1. B at the bcc W Σ11 (332)[11̄0] symmetric tilt boundary, interstitial site of lowest energy, 1 impurity atom per 0.94 nm²: r2SCAN (remark: this method missed its lab check) segregation energy from an interstitial site in bulk W (negative if bound) -2.97 eV
2. H at the W(001)/TiN(001) coincidence interface, preferred interstitial site, one solute in every 0.80 nm², 8:9 surface cells coincident, 45° twist, TiN lattice strained by -0.2% and -0.2%: r2SCAN (remark: not checked against measurements; an idealized interface, with no sites tried inside the TiN) segregation energy from an interstitial site in bulk W (negative if bound) -1.22 eV